DFT results

According to r2SCAN, Ti2N2F (I4/mmm) has an atomic volume of 10.5 Å3/atom.
According to r2SCAN, Er3GaS6 (Cmc21) has an electron effective mass mn* (density of states) of 2.5 m0, a 300 K effective density of conduction-band states NC of 9.7e+19 cm^-3, an energy separation to the next conduction band of 0.00 eV, a hole effective mass mh* of 0.77 m0, a mh* (DOS) of 1.8 m0 and a valence band effective density of states Nv at 300 K of 6e+19 cm^-3.